Simulation summary

HSE06-D3(BJ)//r2SCAN+rVV10 with a ωB97M-V cluster correction gives the reaction H2Se(g) → SeH* + H* (dissociative adsorption) at two bonded surface atoms (bare Ge and bare Ge) on otherwise H-saturated Ge(110) (1.36 nm² slab cell) (remark: r2SCAN+rVV10 missed its lab check on barriers) an activation barrier (from the adsorbed state) of 0.48 eV, a transition-state energy (relative to the separated reactants) of -0.30 eV and a reverse barrier of 1.84 eV.
optB88-vdW on rev-vdW-DF2 geometries predicts that an ordered monolayer of the alkyne C10H18 (R-C≡CH → RCC* + ½ H2, R = octyl) on bare Cu(100) (5.26 molecules per nm², 2 per cell) (remark: not checked against measurements) has a reaction energy per molecule (from the uncoated surface and the gas, negative if favourable) of -1.79 eV.
r2SCAN with HSE06 band edges gives H replacing As (H(As)) in CuAu-ordered Ga0.5Al0.5As (ordered phase of the alloy) (remark: such peaks were too low in GaN) an emission peak if radiative (electron capture at charge +2) of 0.67 eV.
r2SCAN+rVV10//rev-vdW-DF2 predicts that the Si2 V1 (11-21) surface (space group P6_222, hexagonal) (outer planes as cut: VSi2/Si/VSi/VSi2 at depths of 0.0/1.4/1.5/1.8 Å) (remark: not checked against measurements) has a work function of 4.51 eV. In the lab, Si2 V1 (P6222) shows a work function of 3.2 eV (298 K).
RPBE//rev-vdW-DF2 predicts that the reaction Al(C2H5)2* + CuCl* → Al(C2H5)2Cl* + Cu* on Al-terminated θ-CuAl2(001) has an activation barrier from the separately adsorbed reactants of 0.50 eV.
HSE06 on r2SCAN geometries predicts that an In atom (neighbours O at 2.03, 2.07, 2.07 and 2.13 Å; nearest metal Zn at 3.28 Å; 2.29 Å from the defect) at an O vacancy (charge +1; the missing O was bonded to 3 In; nearest metals In at 1.7 Å, In at 2.2 Å, In at 2.3 Å, Ga at 3.1 Å and Zn at 3.4 Å) in amorphous mixed oxide of indium, gallium and zinc in the atomic proportions 2:3:1 (remark: a learned potential made the glass; this form is never the stable one in HSE06) has a net s spin on the atom (in its PAW sphere) of 0.012 electrons, a net p spin on the atom (in its PAW sphere) of 0.008 electrons and a net d spin on the atom (in its PAW sphere) of 0.004 electrons.
PBEsol predicts that the band of the C-H stretch of CH2 bonded to C and N (the 3rd highest in wavenumber of 3 such; one mode per cell) at the reacting site after the step Hf(NEtMe)4 → Hf(NEtMe)3* + NEtMe* on bare β-Si3N4(0001) (1.5 nm² cell) (remark: not checked against measurements; the product may have lower forms) has an infrared intensity (per cell, field normal to the surface) of 5.5 km/mol.
r2SCAN-D4//ωB97X-D3(BJ) gives gaseous OsMe3⁺ (triplet, cation of: trimethylosmium) (remark: the singlet is spin-contaminated, so the true gap is probably about twice this) an electronic energy of the singlet relative to the triplet of 0.31 eV.
transition-state theory on ωB97M-V//r2SCAN+rVV10 gives acetic acid adsorbed on amorphous Ta2O5 with 4.7 OH per nm² (1.27 nm² cell) (remark: not checked against measurements; one patch of a glass that a learned potential made; the slab has a lower form) a Arrhenius activation energy of molecular desorption (250 °C) of 1.48 eV, a log10 of the rate constant of molecular desorption in s⁻¹ (150 °C) of 0.5, a log10 of the rate constant of molecular desorption in s⁻¹ (250 °C) of 3.9, a log10 of the rate constant of molecular desorption in s⁻¹ (350 °C) of 6.2 and a log10 of the rate constant of molecular desorption in s⁻¹ (450 °C) of 7.8.
LAK on r2SCAN geometries predicts that SnO2 (P42/mnm) with Mo on 2.08% of the Sn sites (5.7×10²⁰ cm⁻³) (periodic array of neutral dopants, at the undoped r2SCAN lattice, no spin-orbit coupling) (remark: not checked against measurements) has a computed mean energy of the second-lowest majority-spin Mo d level in the gap (above the valence band edge) of 2.14 eV, a computed bottom of the second-lowest majority-spin Mo d level in the gap (above the valence band edge) of 2.14 eV, a computed top of the second-lowest majority-spin Mo d level in the gap (above the valence band edge) of 2.14 eV, a filling of the second-lowest majority-spin Mo d level in the gap of 97 % and a share on Mo of the second-lowest majority-spin Mo d level in the gap of 71 %.
r2SCAN gives the Ti-terminated C49 TiSi2(010) / 3.2 O atoms per nm² / Si2-terminated C49 TiSi2(010) junction (listed from the bottom up, close-packed rows parallel) (remark: an idealized interface) a mean Bader charge of the interlayer's O atoms of -1.44 e, a shortest O-Si distance of 1.72 Å and a shortest O-Ti distance of 1.87 Å.
HSE06-D3(BJ)//r2SCAN+rVV10 predicts that the reaction Ru(PhEt)(Et-chd) → Ru(PhEt)* + Et-chd (Ru(PhEt)(Et-chd) = (1-ethyl-1,4-cyclohexadiene)(ethylbenzene)ruthenium) on a-HfO2 with a surface OH coverage of 6.7 per nm² (lateral cell area: 1.19 nm²) (remark: r2SCAN+rVV10 missed its lab check on barriers; a higher saddle may lie on the way; a lower path may exist; a structure isn't fully relaxed; crowded by its periodic images; one patch of a glass that a learned potential made; the saddle may be that of another motion) has an activation barrier (from the adsorbed state) of 2.53 eV.
r2SCAN gives an O atom (of a hydroxyl; neighbours Ga at 1.93 Å (which has 4 O), Zn at 2.05 Å (4 O), In at 2.24 Å (6 O); H at 0.980 Å; 0.98 Å from the defect) at interstitial H (charge +1; as a hydroxyl; nearest metals Ga at 2.4 Å, Zn at 2.6 Å, In at 2.7 Å, Ga at 2.8 Å and In at 2.9 Å) in amorphous mixed oxide of indium, gallium and zinc in the atomic proportions 2:2:1 (remark: not checked against measurements; a learned potential made the glass; without the cell's charged background, about 0.2 eV higher per unit of positive charge; with the core hole its sign may differ) an initial-state O 1s binding-energy shift (relative to its element's mean in the defect-free film) of 1.27 eV and an initial-state O 1s binding-energy shift (relative to the same atom without the defect) of 1.87 eV.
a mean-field microkinetic model on optB88-vdW//rev-vdW-DF2 (worse than guessing on published processes) predicts that two-step (AB) thermal ALD of Rh on single-crystal Rh(211), A = Rh(CH2CHCH2)(CO)2, B = O2 (doses: 10 Pa for 2 s then 100 Pa for 10 s, with 5 s purges) (remark: this model missed its lab check; every site acts as a step edge in the model; the precursor already loosens a ligand as it lands; the model has no sink for the precursor's carbon, so any that stays limits growth; no sign that the precursor is stable; saturation is unsure, as dense layers rebuild the surface) has a highest temperature of the ALD window (scanned from 50 to 400 °C) of 325 °C.
r2SCAN+rVV10//rev-vdW-DF2 predicts that CHC* -> C2* + H* on PtSi(011) with Si termination, in the b < a < c setting (remark: not checked against measurements) has a reaction energy (each species adsorbed separately) of 0.77 eV.
r2SCAN+rVV10//rev-vdW-DF2 predicts that the reaction Mo(CH2CHCH2)Cp(CO)* → Mo(CH2CHCH2)(CO)* + (Cp)* on Mo(321) (remark: this method puts whole depositions too far uphill) has a reaction energy (each species adsorbed separately) of -0.79 eV.